{"compound": "Al2PAs", "space_group": "P-4m2, tetragonal", "system": "fixed Ga2PAs cell", "method": "GW (G0W0@PBE)", "computed smallest valence-to-conduction band gap at the same k-point [eV]": 2.097}